a 4-atom Al cluster on TiN(111), with a full layer of F in the places of the next N, lowest flat-lying form by r2SCAN+rVV10 (remark: an idealized termination) → shortest Al-Al distance in the cluster 2.54 Å, nearest-neighbour distance to surface F 3.41 Å, total Bader charge of the cluster 0.13 e, Hirshfeld-partitioned net spin moment on the supported cluster 2.0 μB, cluster adhesion energy referenced to the unrelaxed gas-phase cluster in its supported shape (positive means bound) 0.43 eV
a 3-atom Al cluster on bare RuO2(110), lowest flat-lying form by PBEsol (remark: the slab's magnetism may be an artefact) → shortest Al-Al distance in the cluster 2.80 Å, nearest-neighbour distance to surface O 1.76 Å, total Bader charge of the cluster 4.99 e, Hirshfeld-partitioned net spin moment on the supported cluster 0.0 μB, cluster adhesion energy referenced to the unrelaxed gas-phase cluster in its supported shape (positive means bound) 10.57 eV